Relaxed structures from a DFT study of interstitial H at the 1/2⟨111⟩ 71° mixed dislocation in Ta (Im-3m)

They can include metastable forms and reference structures, such as a clean host or a free molecule. Learned potentials proposed many of the starting structures, and made any amorphous part.

The defect in the dipole's cell (HTa414), relaxed in PBEsol with the first 210 atoms held:
415
Lattice="30.8487 0 -0.4737 1.2608 27.9065 0.4453 0 0 8.5265" pbc="T T T"
Ta 30.353 10.195 -0.191
Ta 30.56 5.538 -0.113
Ta 26.447 7.771 -0.126
Ta 18.468 7.927 -0.065
Ta 22.48 10.155 -0.084
Ta 14.782 10.532 0.032
Ta 7.152 10.682 0.148
Ta 10.999 13.112 0.087
Ta 7.092 15.407 0.147
Ta 3.541 8.005 0.234
Ta 10.897 8.396 0.165
Ta 3.28 12.8 0.208
Ta 4.018 3.467 0.433
Ta 8.194 5.916 0.442
Ta 8.321 1.388 0.553
Ta 12.544 3.618 0.685
Ta 16.938 5.655 0.817
Ta 29.119 7.811 0.797
Ta 25.105 10.104 0.831
Ta 29 12.507 0.767
Ta 21.11 7.844 0.857
Ta 17.312 10.373 0.935
Ta 13.34 8.198 1.018
Ta 13.573 13.009 0.996
Ta 9.647 20.142 1.04
Ta 5.534 22.376 1.026
Ta 9.606 24.735 1.019
Ta 5.402 26.893 0.951
Ta 6.077 8.172 1.098
Ta 9.707 10.812 1.052
Ta 5.829 12.969 1.112
Ta 9.69 15.467 1.05
Ta 5.74 17.719 1.105
Ta 2.086 10.318 1.183
Ta 1.963 15.114 1.179
Ta 2.459 5.63 1.303
Ta 2.677 1.157 1.415
Ta 6.875 3.611 1.431
Ta 11.108 1.388 1.567
Ta 11.217 5.923 1.664
Ta 27.736 10.117 1.745
Ta 27.831 5.48 1.782
Ta 23.771 7.785 1.788
Ta 19.88 10.25 1.843
Ta 15.867 8.04 1.885
Ta 8.526 8.387 1.937
Ta 16.119 12.861 1.906
Ta 4.061 24.584 1.924
Ta 8.203 26.988 1.936
Ta 12.26 10.707 1.957
Ta 8.401 13.1 2.016
Ta 12.291 15.434 1.957
Ta 8.356 17.796 2.011
Ta 4.319 20.026 2.043
Ta 8.263 22.433 1.974
Ta 4.626 10.489 2.079
Ta 0.728 12.636 2.148
Ta 4.515 15.278 2.082
Ta 0.925 7.888 2.187
Ta 1.184 3.33 2.306
Ta 5.258 5.752 2.266
Ta 5.515 1.293 2.397
Ta 9.711 3.66 2.478
Ta 30.56 5.538 2.73
Ta 14.147 5.773 2.69
Ta 26.447 7.771 2.716
Ta 30.353 10.195 2.651
Ta 18.468 7.927 2.778
Ta 22.48 10.155 2.758
Ta 14.782 10.532 2.874
Ta 10.998 13.112 2.929
Ta 10.988 17.809 2.925
Ta 10.982 22.448 2.926
Ta 6.848 24.683 2.892
Ta 10.978 27.022 2.926
Ta 10.897 8.396 3.007
Ta 7.152 10.682 2.99
Ta 7.092 15.407 2.989
Ta 3.157 17.596 3.046
Ta 6.974 20.103 2.959
Ta 3.541 8.005 3.076
Ta 3.28 12.8 3.051
Ta 4.018 3.467 3.275
Ta 8.194 5.916 3.284
Ta 8.321 1.388 3.396
Ta 12.544 3.618 3.527
Ta 29.119 7.81 3.639
Ta 29 12.507 3.609
Ta 16.938 5.655 3.659
Ta 21.11 7.844 3.699
Ta 25.105 10.104 3.673
Ta 17.312 10.373 3.777
Ta 13.573 13.009 3.838
Ta 5.402 26.893 3.793
Ta 6.078 8.172 3.94
Ta 13.341 8.199 3.86
Ta 9.707 10.812 3.894
Ta 9.69 15.466 3.893
Ta 5.74 17.719 3.947
Ta 9.647 20.142 3.882
Ta 5.534 22.376 3.869
Ta 9.606 24.735 3.861
Ta 2.086 10.318 4.026
Ta 5.829 12.969 3.954
Ta 1.963 15.114 4.021
Ta 2.459 5.63 4.145
Ta 2.677 1.157 4.257
Ta 6.875 3.611 4.273
Ta 11.108 1.388 4.409
Ta 11.216 5.923 4.506
Ta 27.831 5.48 4.624
Ta 23.771 7.785 4.63
Ta 27.736 10.117 4.587
Ta 15.867 8.04 4.727
Ta 19.88 10.25 4.685
Ta 16.119 12.861 4.748
Ta 8.527 8.387 4.779
Ta 12.26 10.707 4.799
Ta 12.291 15.434 4.799
Ta 8.263 22.433 4.816
Ta 4.061 24.584 4.767
Ta 8.203 26.988 4.778
Ta 4.626 10.489 4.921
Ta 8.401 13.1 4.858
Ta 4.515 15.278 4.924
Ta 8.356 17.796 4.853
Ta 4.319 20.026 4.885
Ta 0.925 7.888 5.029
Ta 0.728 12.636 4.99
Ta 1.184 3.33 5.148
Ta 5.258 5.752 5.108
Ta 5.515 1.293 5.239
Ta 9.711 3.66 5.32
Ta 14.147 5.773 5.532
Ta 30.353 10.195 5.493
Ta 30.56 5.538 5.572
Ta 26.447 7.771 5.558
Ta 18.468 7.927 5.62
Ta 22.48 10.155 5.601
Ta 14.782 10.532 5.716
Ta 6.848 24.683 5.734
Ta 10.897 8.396 5.849
Ta 7.152 10.682 5.833
Ta 10.999 13.113 5.771
Ta 7.092 15.407 5.831
Ta 10.988 17.809 5.767
Ta 6.974 20.103 5.801
Ta 10.982 22.448 5.768
Ta 10.978 27.022 5.768
Ta 3.541 8.005 5.918
Ta 3.28 12.8 5.893
Ta 3.157 17.596 5.889
Ta 4.018 3.467 6.117
Ta 8.194 5.916 6.127
Ta 8.321 1.388 6.238
Ta 12.544 3.618 6.369
Ta 16.938 5.655 6.501
Ta 21.11 7.843 6.541
Ta 29.119 7.811 6.482
Ta 25.105 10.104 6.515
Ta 29 12.507 6.451
Ta 17.312 10.373 6.619
Ta 5.402 26.893 6.635
Ta 13.341 8.198 6.702
Ta 9.707 10.812 6.736
Ta 13.573 13.009 6.68
Ta 9.69 15.467 6.735
Ta 9.647 20.142 6.724
Ta 5.534 22.376 6.711
Ta 9.606 24.735 6.703
Ta 6.077 8.172 6.782
Ta 5.829 12.969 6.796
Ta 5.74 17.719 6.789
Ta 2.086 10.318 6.868
Ta 1.963 15.114 6.864
Ta 2.459 5.63 6.987
Ta 2.677 1.157 7.099
Ta 6.875 3.611 7.115
Ta 11.108 1.388 7.251
Ta 11.217 5.923 7.347
Ta 27.736 10.117 7.43
Ta 27.831 5.48 7.467
Ta 23.771 7.785 7.473
Ta 19.88 10.25 7.527
Ta 15.867 8.04 7.57
Ta 8.527 8.387 7.621
Ta 12.26 10.707 7.641
Ta 16.119 12.861 7.591
Ta 12.291 15.434 7.642
Ta 4.061 24.584 7.609
Ta 8.203 26.988 7.62
Ta 8.401 13.1 7.7
Ta 8.356 17.796 7.695
Ta 4.319 20.026 7.727
Ta 8.263 22.433 7.659
Ta 4.626 10.49 7.763
Ta 0.728 12.636 7.832
Ta 4.515 15.278 7.767
Ta 0.925 7.888 7.871
Ta 1.184 3.33 7.99
Ta 5.258 5.752 7.95
Ta 5.515 1.293 8.081
Ta 9.712 3.66 8.162
Ta 14.147 5.772 8.374
Ta 10.988 17.809 8.61
Ta 6.974 20.103 8.643
Ta 10.982 22.448 8.611
Ta 6.848 24.683 8.577
Ta 10.978 27.022 8.611
Ta 3.157 17.596 8.731
Ta 22.343 0.936 -0.162
Ta 18.21 3.347 -0.179
Ta 30.263 14.946 -0.198
Ta 26.488 3.18 -0.104
Ta 22.395 5.497 -0.123
Ta 26.403 12.446 -0.137
Ta 22.516 14.893 -0.081
Ta 30.693 1.023 -0.036
Ta 18.658 12.71 -0.026
Ta 14.873 15.331 0.029
Ta 19.152 22.257 0.097
Ta 23.559 24.324 0.244
Ta 19.362 26.749 0.201
Ta 27.778 26.53 0.364
Ta 27.936 22.005 0.484
Ta 16.731 1.161 0.709
Ta 25.117 0.894 0.832
Ta 20.987 3.245 0.792
Ta 25.112 5.466 0.831
Ta 25.095 14.796 0.828
Ta 28.939 17.235 0.766
Ta 25.171 19.5 0.764
Ta 29.246 3.232 0.864
Ta 21.217 12.576 0.887
Ta 17.429 15.198 0.94
Ta 21.301 17.361 0.885
Ta 13.611 17.757 0.998
Ta 17.621 19.986 0.978
Ta 13.697 22.417 1.037
Ta 1.233 24.45 0.957
Ta 21.922 22.116 1.097
Ta 17.883 24.564 1.092
Ta 13.75 26.983 1.077
Ta 1.7 19.909 1.153
Ta 22.189 26.621 1.186
Ta 26.392 24.257 1.29
Ta 30.584 26.625 1.362
Ta 30.841 22.164 1.492
Ta 19.55 1.028 1.69
Ta 15.388 3.481 1.689
Ta 27.692 14.814 1.741
Ta 31.464 17.427 1.676
Ta 27.892 0.929 1.822
Ta 23.741 3.185 1.764
Ta 19.676 5.563 1.765
Ta 23.802 12.475 1.799
Ta 23.826 17.189 1.8
Ta 27.552 19.531 1.819
Ta 19.97 15.045 1.851
Ta 16.21 17.662 1.913
Ta 20.22 19.867 1.874
Ta 12.321 20.127 1.968
Ta 16.415 22.35 1.99
Ta 12.353 24.729 1.994
Ta 24.929 21.983 2.139
Ta 20.706 24.426 2.065
Ta 16.543 26.884 2.064
Ta 24.985 26.527 2.188
Ta 29.226 24.309 2.332
Ta 13.907 1.295 2.568
Ta 30.263 14.946 2.644
Ta 22.343 0.931 2.68
Ta 26.488 3.18 2.738
Ta 18.209 3.347 2.662
Ta 22.395 5.497 2.719
Ta 26.403 12.447 2.705
Ta 26.386 17.1 2.704
Ta 22.747 19.693 2.74
Ta 30.008 19.747 2.653
Ta 30.693 1.022 2.806
Ta 18.658 12.711 2.816
Ta 22.518 14.894 2.762
Ta 18.775 17.537 2.82
Ta 2.57 26.758 2.816
Ta 14.873 15.332 2.871
Ta 14.981 20.069 2.899
Ta 2.787 22.283 2.928
Ta 19.153 22.256 2.936
Ta 15.105 24.669 2.964
Ta 19.364 26.749 3.043
Ta 23.556 24.294 3.073
Ta 27.774 26.528 3.205
Ta 27.909 22.002 3.325
Ta 16.732 1.161 3.551
Ta 20.987 3.245 3.634
Ta 28.94 17.235 3.607
Ta 25.189 19.509 3.604
Ta 25.117 0.894 3.673
Ta 29.246 3.232 3.706
Ta 25.112 5.465 3.673
Ta 21.217 12.576 3.729
Ta 25.096 14.797 3.671
Ta 21.304 17.369 3.726
Ta 17.429 15.198 3.782
Ta 13.611 17.757 3.84
Ta 17.623 19.985 3.82
Ta 1.232 24.448 3.8
Ta 21.947 22.131 3.909
Ta 13.697 22.417 3.879
Ta 17.885 24.566 3.934
Ta 13.75 26.983 3.918
Ta 1.701 19.909 3.995
Ta 22.188 26.617 4.027
Ta 26.386 24.252 4.127
Ta 30.582 26.623 4.204
Ta 30.84 22.163 4.335
Ta 19.551 1.028 4.533
Ta 15.388 3.482 4.531
Ta 31.465 17.426 4.518
Ta 23.74 3.184 4.606
Ta 19.676 5.563 4.608
Ta 23.802 12.476 4.641
Ta 27.693 14.814 4.583
Ta 23.83 17.193 4.643
Ta 27.892 0.927 4.664
Ta 19.97 15.047 4.693
Ta 27.563 19.528 4.665
Ta 20.223 19.87 4.715
Ta 16.211 17.662 4.755
Ta 12.321 20.127 4.81
Ta 16.415 22.351 4.832
Ta 12.353 24.729 4.836
Ta 20.706 24.43 4.904
Ta 16.542 26.886 4.906
Ta 24.884 21.99 4.954
Ta 24.988 26.526 5.031
Ta 29.228 24.306 5.173
Ta 13.907 1.295 5.41
Ta 22.343 0.931 5.522
Ta 18.21 3.347 5.505
Ta 26.403 12.446 5.547
Ta 30.264 14.946 5.486
Ta 26.386 17.098 5.546
Ta 30.014 19.743 5.497
Ta 30.693 1.023 5.648
Ta 26.488 3.179 5.58
Ta 22.396 5.496 5.561
Ta 22.517 14.894 5.603
Ta 22.743 19.695 5.577
Ta 18.659 12.711 5.658
Ta 14.872 15.332 5.713
Ta 18.776 17.537 5.663
Ta 14.981 20.069 5.741
Ta 2.571 26.758 5.659
Ta 2.788 22.283 5.77
Ta 19.146 22.257 5.774
Ta 15.106 24.669 5.807
Ta 23.554 24.308 5.898
Ta 19.363 26.753 5.885
Ta 27.777 26.528 6.048
Ta 27.926 21.999 6.166
Ta 16.73 1.161 6.393
Ta 25.183 19.502 6.438
Ta 25.117 0.894 6.515
Ta 20.987 3.245 6.476
Ta 29.246 3.232 6.549
Ta 25.112 5.466 6.515
Ta 25.094 14.797 6.513
Ta 28.939 17.235 6.45
Ta 21.217 12.576 6.571
Ta 17.429 15.198 6.624
Ta 21.305 17.368 6.569
Ta 1.234 24.449 6.641
Ta 13.611 17.757 6.682
Ta 17.621 19.984 6.663
Ta 21.917 22.13 6.712
Ta 13.697 22.417 6.722
Ta 1.703 19.908 6.838
Ta 17.884 24.568 6.776
Ta 13.75 26.983 6.761
Ta 22.19 26.616 6.871
Ta 26.401 24.258 6.969
Ta 30.585 26.625 7.047
Ta 30.847 22.163 7.177
Ta 19.551 1.027 7.374
Ta 23.74 3.185 7.448
Ta 15.388 3.482 7.373
Ta 19.675 5.564 7.45
Ta 27.692 14.814 7.426
Ta 31.464 17.426 7.361
Ta 27.893 0.928 7.506
Ta 23.802 12.475 7.484
Ta 19.969 15.045 7.533
Ta 23.828 17.186 7.487
Ta 27.547 19.536 7.508
Ta 16.21 17.662 7.598
Ta 20.22 19.869 7.553
Ta 12.321 20.127 7.652
Ta 16.417 22.351 7.676
Ta 20.702 24.436 7.742
Ta 12.352 24.729 7.678
Ta 16.542 26.885 7.748
Ta 25.04 21.968 7.801
Ta 24.989 26.532 7.878
Ta 29.233 24.309 8.015
H 23.189 22.473 8.177
Ta 13.907 1.295 8.252
Ta 30.009 19.745 8.337
Ta 26.385 17.1 8.389
Ta 22.732 19.666 8.422
Ta 18.774 17.537 8.504
Ta 2.571 26.759 8.501
Ta 14.982 20.068 8.583
Ta 2.789 22.283 8.613
Ta 15.105 24.669 8.648

The defect in the dipole's cell (HTa414), relaxed in PBEsol with the first 216 atoms held:
415
Lattice="30.8487 0 -0.4737 1.2608 27.9065 0.4453 0 0 8.5265" pbc="T T T"
Ta 18.21 3.347 -0.18
Ta 30.353 10.195 -0.191
Ta 22.396 5.496 -0.124
Ta 30.56 5.538 -0.113
Ta 26.447 7.771 -0.126
Ta 18.468 7.927 -0.065
Ta 22.48 10.155 -0.084
Ta 14.782 10.532 0.032
Ta 14.874 15.332 0.028
Ta 7.152 10.682 0.148
Ta 10.999 13.112 0.087
Ta 7.092 15.407 0.147
Ta 3.541 8.005 0.234
Ta 10.897 8.396 0.165
Ta 3.28 12.8 0.208
Ta 4.018 3.467 0.433
Ta 8.194 5.916 0.442
Ta 8.321 1.388 0.553
Ta 12.544 3.618 0.685
Ta 25.112 5.465 0.83
Ta 16.938 5.655 0.817
Ta 29.119 7.811 0.797
Ta 21.11 7.844 0.857
Ta 17.312 10.373 0.935
Ta 13.34 8.198 1.018
Ta 13.573 13.009 0.996
Ta 13.613 17.757 0.997
Ta 9.647 20.142 1.04
Ta 13.698 22.417 1.038
Ta 9.606 24.735 1.019
Ta 5.402 26.893 0.951
Ta 6.077 8.172 1.098
Ta 9.707 10.812 1.052
Ta 5.829 12.969 1.112
Ta 9.69 15.467 1.05
Ta 13.751 26.983 1.077
Ta 2.086 10.318 1.183
Ta 2.459 5.63 1.303
Ta 2.677 1.157 1.415
Ta 6.875 3.611 1.431
Ta 11.108 1.388 1.567
Ta 15.388 3.482 1.689
Ta 11.217 5.923 1.664
Ta 27.736 10.117 1.745
Ta 27.831 5.48 1.782
Ta 19.676 5.563 1.765
Ta 23.771 7.785 1.788
Ta 19.88 10.25 1.843
Ta 15.867 8.04 1.885
Ta 8.526 8.387 1.937
Ta 16.119 12.861 1.906
Ta 8.203 26.988 1.936
Ta 12.26 10.707 1.957
Ta 8.401 13.1 2.016
Ta 12.291 15.434 1.957
Ta 8.356 17.796 2.011
Ta 12.322 20.127 1.968
Ta 8.263 22.433 1.974
Ta 12.353 24.729 1.994
Ta 4.626 10.489 2.079
Ta 0.925 7.888 2.187
Ta 1.184 3.33 2.306
Ta 5.258 5.752 2.266
Ta 5.515 1.293 2.397
Ta 9.711 3.66 2.478
Ta 13.907 1.295 2.568
Ta 18.21 3.347 2.662
Ta 22.396 5.496 2.718
Ta 30.56 5.538 2.73
Ta 14.147 5.773 2.69
Ta 26.447 7.771 2.716
Ta 30.353 10.195 2.651
Ta 18.468 7.927 2.778
Ta 22.48 10.155 2.758
Ta 14.782 10.532 2.874
Ta 10.998 13.112 2.929
Ta 14.874 15.332 2.871
Ta 10.988 17.809 2.925
Ta 10.982 22.448 2.926
Ta 6.848 24.683 2.892
Ta 10.978 27.022 2.926
Ta 10.897 8.396 3.007
Ta 7.152 10.682 2.99
Ta 7.092 15.407 2.989
Ta 6.974 20.103 2.959
Ta 3.541 8.005 3.076
Ta 3.28 12.8 3.051
Ta 4.018 3.467 3.275
Ta 8.194 5.916 3.284
Ta 8.321 1.388 3.396
Ta 12.544 3.618 3.527
Ta 29.119 7.81 3.639
Ta 25.112 5.465 3.672
Ta 16.938 5.655 3.659
Ta 21.11 7.844 3.699
Ta 17.312 10.373 3.777
Ta 13.573 13.009 3.838
Ta 13.613 17.757 3.839
Ta 5.402 26.893 3.793
Ta 6.078 8.172 3.94
Ta 13.341 8.199 3.86
Ta 9.707 10.812 3.894
Ta 9.69 15.466 3.893
Ta 9.647 20.142 3.882
Ta 13.698 22.417 3.88
Ta 9.606 24.735 3.861
Ta 13.751 26.983 3.919
Ta 2.086 10.318 4.026
Ta 5.829 12.969 3.954
Ta 2.459 5.63 4.145
Ta 2.677 1.157 4.257
Ta 6.875 3.611 4.273
Ta 11.108 1.388 4.409
Ta 15.388 3.482 4.531
Ta 11.216 5.923 4.506
Ta 27.831 5.48 4.624
Ta 19.676 5.563 4.607
Ta 23.771 7.785 4.63
Ta 27.736 10.117 4.587
Ta 15.867 8.04 4.727
Ta 19.88 10.25 4.685
Ta 16.119 12.861 4.748
Ta 8.527 8.387 4.779
Ta 12.26 10.707 4.799
Ta 12.291 15.434 4.799
Ta 12.322 20.127 4.81
Ta 8.263 22.433 4.816
Ta 12.353 24.729 4.836
Ta 8.203 26.988 4.778
Ta 4.626 10.489 4.921
Ta 8.401 13.1 4.858
Ta 8.356 17.796 4.853
Ta 0.925 7.888 5.029
Ta 1.184 3.33 5.148
Ta 5.258 5.752 5.108
Ta 5.515 1.293 5.239
Ta 9.711 3.66 5.32
Ta 13.907 1.295 5.41
Ta 18.21 3.347 5.504
Ta 14.147 5.773 5.532
Ta 30.353 10.195 5.493
Ta 22.396 5.496 5.561
Ta 30.56 5.538 5.572
Ta 26.447 7.771 5.558
Ta 18.468 7.927 5.62
Ta 22.48 10.155 5.601
Ta 14.782 10.532 5.716
Ta 14.874 15.332 5.713
Ta 6.848 24.683 5.734
Ta 10.897 8.396 5.849
Ta 7.152 10.682 5.833
Ta 10.999 13.113 5.771
Ta 7.092 15.407 5.831
Ta 10.988 17.809 5.767
Ta 6.974 20.103 5.801
Ta 10.982 22.448 5.768
Ta 10.978 27.022 5.768
Ta 3.541 8.005 5.918
Ta 3.28 12.8 5.893
Ta 4.018 3.467 6.117
Ta 8.194 5.916 6.127
Ta 8.321 1.388 6.238
Ta 12.544 3.618 6.369
Ta 25.112 5.465 6.514
Ta 16.938 5.655 6.501
Ta 21.11 7.843 6.541
Ta 29.119 7.811 6.482
Ta 17.312 10.373 6.619
Ta 5.402 26.893 6.635
Ta 13.341 8.198 6.702
Ta 9.707 10.812 6.736
Ta 13.573 13.009 6.68
Ta 9.69 15.467 6.735
Ta 13.613 17.757 6.681
Ta 9.647 20.142 6.724
Ta 13.698 22.417 6.722
Ta 9.606 24.735 6.703
Ta 6.077 8.172 6.782
Ta 5.829 12.969 6.796
Ta 13.751 26.983 6.761
Ta 2.086 10.318 6.868
Ta 2.459 5.63 6.987
Ta 2.677 1.157 7.099
Ta 6.875 3.611 7.115
Ta 11.108 1.388 7.251
Ta 11.217 5.923 7.347
Ta 15.388 3.482 7.373
Ta 19.676 5.563 7.45
Ta 27.736 10.117 7.43
Ta 27.831 5.48 7.467
Ta 23.771 7.785 7.473
Ta 19.88 10.25 7.527
Ta 15.867 8.04 7.57
Ta 8.527 8.387 7.621
Ta 12.26 10.707 7.641
Ta 16.119 12.861 7.591
Ta 12.291 15.434 7.642
Ta 8.203 26.988 7.62
Ta 8.401 13.1 7.7
Ta 8.356 17.796 7.695
Ta 12.322 20.127 7.653
Ta 8.263 22.433 7.659
Ta 12.353 24.729 7.678
Ta 4.626 10.49 7.763
Ta 0.925 7.888 7.871
Ta 1.184 3.33 7.99
Ta 5.258 5.752 7.95
Ta 5.515 1.293 8.081
Ta 9.712 3.66 8.162
Ta 13.907 1.295 8.252
Ta 14.147 5.772 8.374
Ta 10.988 17.809 8.61
Ta 6.974 20.103 8.643
Ta 10.982 22.448 8.611
Ta 6.848 24.683 8.577
Ta 10.978 27.022 8.611
Ta 22.342 0.933 -0.163
Ta 30.266 14.94 -0.199
Ta 26.488 3.178 -0.105
Ta 26.401 12.444 -0.136
Ta 22.518 14.905 -0.08
Ta 30.691 1.02 -0.037
Ta 18.66 12.713 -0.026
Ta 19.148 22.257 0.098
Ta 23.541 24.304 0.227
Ta 19.355 26.755 0.204
Ta 27.768 26.525 0.361
Ta 27.944 21.993 0.463
Ta 16.729 1.164 0.711
Ta 25.214 19.493 0.743
H 25.939 21.394 0.656
Ta 25.115 0.894 0.829
Ta 20.987 3.245 0.792
Ta 25.104 10.102 0.832
Ta 29 12.504 0.766
Ta 25.092 14.794 0.828
Ta 28.948 17.22 0.762
Ta 29.246 3.231 0.864
Ta 21.218 12.581 0.886
Ta 17.433 15.2 0.941
Ta 21.312 17.385 0.886
Ta 17.624 19.984 0.98
Ta 5.534 22.376 1.027
Ta 1.227 24.448 0.955
Ta 5.741 17.719 1.105
Ta 21.924 22.145 1.063
Ta 17.876 24.568 1.093
Ta 1.966 15.112 1.179
Ta 1.709 19.908 1.154
Ta 22.183 26.621 1.187
Ta 26.379 24.266 1.278
Ta 30.576 26.62 1.36
Ta 30.841 22.162 1.49
Ta 19.549 1.03 1.691
Ta 27.692 14.808 1.739
Ta 31.473 17.419 1.676
Ta 27.891 0.925 1.82
Ta 23.741 3.185 1.762
Ta 23.8 12.477 1.8
Ta 23.831 17.198 1.803
Ta 27.592 19.504 1.821
Ta 19.974 15.052 1.851
Ta 16.214 17.661 1.914
Ta 20.227 19.874 1.878
Ta 4.06 24.584 1.925
Ta 4.321 20.026 2.044
Ta 16.415 22.348 1.991
Ta 0.729 12.634 2.147
Ta 4.517 15.277 2.082
Ta 24.812 22.009 2.121
Ta 20.692 24.437 2.066
Ta 16.54 26.886 2.065
Ta 24.987 26.528 2.185
Ta 29.215 24.301 2.325
Ta 30.266 14.94 2.643
Ta 22.343 0.932 2.678
Ta 26.488 3.178 2.737
Ta 26.401 12.444 2.706
Ta 26.387 17.094 2.703
Ta 22.757 19.72 2.746
Ta 30.026 19.737 2.66
Ta 30.691 1.02 2.806
Ta 18.66 12.714 2.816
Ta 22.519 14.905 2.764
Ta 18.783 17.541 2.824
Ta 2.567 26.757 2.815
Ta 14.983 20.067 2.9
Ta 2.786 22.285 2.928
Ta 19.148 22.259 2.94
Ta 3.16 17.595 3.046
Ta 15.104 24.668 2.965
Ta 19.357 26.754 3.046
Ta 23.53 24.309 3.079
Ta 27.77 26.524 3.202
Ta 27.902 21.992 3.311
Ta 16.729 1.163 3.553
Ta 20.988 3.245 3.633
Ta 29 12.504 3.608
Ta 28.946 17.222 3.605
Ta 25.203 19.512 3.587
Ta 25.116 0.892 3.671
Ta 29.246 3.23 3.706
Ta 25.104 10.102 3.674
Ta 21.217 12.581 3.728
Ta 25.094 14.798 3.67
Ta 21.314 17.387 3.727
Ta 17.433 15.2 3.783
Ta 17.626 19.984 3.823
Ta 1.224 24.447 3.797
Ta 5.741 17.719 3.947
Ta 21.937 22.147 3.9
Ta 5.534 22.376 3.869
Ta 17.876 24.568 3.936
Ta 1.966 15.112 4.021
Ta 1.708 19.909 3.998
Ta 22.182 26.623 4.031
Ta 26.375 24.248 4.114
Ta 30.575 26.619 4.202
Ta 30.834 22.162 4.332
Ta 19.549 1.03 4.533
Ta 31.472 17.422 4.518
Ta 23.741 3.184 4.605
Ta 23.8 12.478 4.642
Ta 27.691 14.808 4.581
Ta 23.833 17.208 4.644
Ta 27.89 0.924 4.662
Ta 19.974 15.053 4.693
Ta 27.572 19.515 4.652
Ta 20.23 19.874 4.72
Ta 16.214 17.661 4.756
Ta 16.415 22.348 4.833
Ta 4.06 24.584 4.767
Ta 4.517 15.277 4.924
Ta 4.32 20.026 4.886
Ta 24.854 21.99 4.924
Ta 20.695 24.437 4.909
Ta 16.539 26.887 4.907
Ta 0.729 12.635 4.989
Ta 24.987 26.527 5.029
Ta 29.214 24.298 5.166
Ta 22.343 0.932 5.521
Ta 26.401 12.444 5.547
Ta 30.265 14.941 5.484
Ta 26.389 17.094 5.547
Ta 30.018 19.74 5.498
Ta 30.691 1.02 5.647
Ta 26.488 3.178 5.58
Ta 22.519 14.906 5.605
Ta 22.763 19.727 5.593
Ta 18.66 12.714 5.658
Ta 18.783 17.541 5.666
Ta 14.984 20.067 5.742
Ta 2.566 26.756 5.657
Ta 2.786 22.285 5.771
Ta 19.148 22.258 5.782
Ta 15.104 24.668 5.807
Ta 3.16 17.595 5.888
Ta 23.54 24.3 5.914
Ta 19.356 26.755 5.888
Ta 27.772 26.523 6.045
Ta 27.887 21.991 6.143
Ta 16.729 1.163 6.395
Ta 28.95 17.22 6.443
Ta 25.207 19.507 6.431
Ta 25.116 0.891 6.514
Ta 20.988 3.245 6.476
Ta 29.246 3.23 6.548
Ta 25.104 10.102 6.516
Ta 29 12.504 6.45
Ta 25.092 14.797 6.511
Ta 21.218 12.582 6.57
Ta 17.433 15.2 6.625
Ta 21.314 17.384 6.569
Ta 1.223 24.445 6.64
Ta 17.626 19.984 6.665
Ta 21.923 22.148 6.742
Ta 5.534 22.376 6.711
Ta 5.74 17.719 6.789
Ta 1.707 19.908 6.838
Ta 17.878 24.568 6.778
Ta 1.966 15.113 6.863
Ta 22.182 26.624 6.872
Ta 26.374 24.253 6.955
Ta 30.577 26.619 7.044
Ta 30.835 22.158 7.175
Ta 19.549 1.03 7.376
Ta 23.741 3.185 7.447
Ta 27.691 14.808 7.423
Ta 31.473 17.421 7.36
Ta 27.891 0.925 7.504
Ta 23.801 12.478 7.484
Ta 19.974 15.053 7.535
Ta 23.835 17.206 7.489
Ta 27.589 19.505 7.485
Ta 16.214 17.661 7.598
Ta 20.23 19.872 7.563
Ta 4.06 24.584 7.609
Ta 4.32 20.026 7.728
Ta 24.788 22.009 7.722
Ta 16.415 22.348 7.676
Ta 16.539 26.886 7.749
Ta 0.729 12.634 7.831
Ta 4.517 15.277 7.766
Ta 20.693 24.44 7.751
Ta 24.986 26.526 7.871
Ta 29.217 24.3 8.008
Ta 30.023 19.738 8.344
Ta 26.388 17.087 8.387
Ta 22.761 19.72 8.436
Ta 18.782 17.54 8.509
Ta 2.568 26.757 8.5
Ta 14.983 20.067 8.584
Ta 2.786 22.285 8.612
Ta 15.103 24.668 8.649
Ta 3.161 17.595 8.73
